{"formula": "Ti3TaC", "sg": "C2/m", "case": "neutral Ta vacancy (V_Ta), 30-atom host supercell, chemical potentials taken from the elemental phases", "xc": "GGA-PBEsol", "defect formation enthalpy ΔH_f [eV]": 2.38}
{"formula": "NbWV2S8", "sg": "P3m1", "case": "neutral interstitial O atom (O_i), 36-atom host supercell, chemical potentials taken from the elemental phases", "xc": "HSE06+D3(BJ)", "remark": "doubtful: it includes the strain energy of another functional's geometry", "defect formation enthalpy ΔH_f [eV]": -0.10}
{"formula": "ScRhZn4", "sg": "F-43m", "case": "neutral interstitial B atom (B_i), 24-atom host supercell, chemical potentials taken from the elemental phases", "xc": "HSE06", "remark": "doubtful: it includes the strain energy of another functional's geometry", "defect formation enthalpy ΔH_f [eV]": 3.09}
{"formula": "LiSr4B3N6", "sg": "Im-3m", "case": "neutral Sr vacancy (V_Sr), 28-atom host supercell, chemical potentials taken from the elemental phases", "xc": "optB88-vdW", "remark": "doubtful: it includes the strain energy of another functional's geometry", "defect formation enthalpy ΔH_f [eV]": 6.55}
{"formula": "Al6BP7", "sg": "R3m", "case": "neutral Al vacancy (V_Al) (site 6 of 6), 56-atom host supercell, chemical potentials taken from the elemental phases", "xc": "HSE06", "remark": "doubtful: it includes the strain energy of another functional's geometry", "defect formation enthalpy ΔH_f [eV]": 5.27}
{"formula": "Y3CuGa2Al3", "sg": "P31m", "case": "neutral Y on the Ga site (Y_Ga), 27-atom host supercell, chemical potentials taken from the elemental phases", "xc": "r²SCAN", "defect formation enthalpy ΔH_f [eV]": 3.90}
{"formula": "Au2Cu2Sn", "sg": "P4/mbm", "case": "neutral Au vacancy (V_Au), 30-atom host supercell, chemical potentials taken from the elemental phases", "xc": "HSE06", "remark": "doubtful: it includes the strain energy of another functional's geometry", "defect formation enthalpy ΔH_f [eV]": 0.79}
{"formula": "YCuP", "sg": "P63/mmc", "case": "neutral Cu-on-P antisite, 24-atom cell, from the pure elements", "xc": "mBEEF", "remark": "doubtful: it includes the strain energy of another functional's geometry", "defect formation enthalpy ΔH_f [eV]": 3.14}
{"formula": "SrNiSn2Ge", "sg": "I4mm", "case": "neutral Ge vacancy (V_Ge), 25-atom host supercell, chemical potentials taken from the elemental phases", "xc": "GGA-PBEsol", "defect formation enthalpy ΔH_f [eV]": 1.45}
{"formula": "SrCa2Zn2Si2", "sg": "R-3m", "case": "neutral native Ca interstitial (Ca_i), 28-atom host supercell, chemical potentials taken from the elemental phases", "xc": "r2SCAN+SOC", "remark": "doubtful: it includes the strain energy of another functional's geometry", "defect formation enthalpy ΔH_f [eV]": 1.90}
{"formula": "ZrV6Sn4", "sg": "C2/m", "case": "neutral V-on-Sn antisite (10-fold site), 33-atom cell, from the pure elements", "xc": "PET-MAD-S 1.6 (machine-learned potential)", "defect formation enthalpy ΔH_f [eV]": 1.39}
{"formula": "Y2PtGa8", "sg": "P4/mmm", "case": "neutral Pt vacancy (V_Pt), 44-atom host supercell, chemical potentials taken from the elemental phases", "xc": "r²SCAN", "defect formation enthalpy ΔH_f [eV]": 2.75}